Computed values

DFT (r2SCAN) gives intermetallic ZrPtAl (space group P-62m, hexagonal) (uniaxially strained by -1% along [1-100]) a strain energy per atom of 0.659 meV/atom and a uniaxial stress σ (positive in tension) of -0.994 GPa.
DFT-PBEsol predicts that Cu2Ga2Sr3O5Se2 (space group I4/mmm, tetragonal) (uniaxially strained by -0.5% along [100]) has a strain energy per atom of 0.122 meV/atom and a uniaxial stress σ (positive in tension) of -0.496 GPa.
MACE-MPA-0 (machine-learned potential) predicts that VSe (space group Cmcm) (+3% uniaxial strain along [010]) (remark: doubtful: it relaxed to a cell whose proportions differ from the given one's by over 8%) has a strain energy per atom of 0.946 meV/atom and a uniaxial stress σ (positive in tension) of 0.635 GPa.
DFT-PBEsol predicts that La7YO12 (lanthanum yttrium oxide) (space group Pm, monoclinic) ((001) plane strained biaxially by +0.8%) has a strain energy per atom of 1.159 meV/atom and an average of the two in-plane principal stresses (tension taken as positive) of 1.657 GPa.